{"formula": "MgTaCu4", "sg": "F-43m", "case": "+1.5% biaxial strain in the (001) plane", "xc": "sX-LDA", "theoretical band gap [eV]": 0.0}
{"formula": "ZrWCoSi2", "sg": "I-4m2", "case": "(001) in-plane biaxial strain of +3%", "xc": "r2SCAN", "magnetic moment [μB/atom]": 0.4}
{"formula": "Pt3Rh3Al2", "sg": "Pmmm", "xc": "PBEsol", "theoretical band gap [eV]": 0.0}
{"formula": "NaHCl2", "sg": "Pnnm", "case": "ε_[010] = +3%, uniaxial", "xc": "r2SCAN", "electron effective mass [m_e]": 0.42}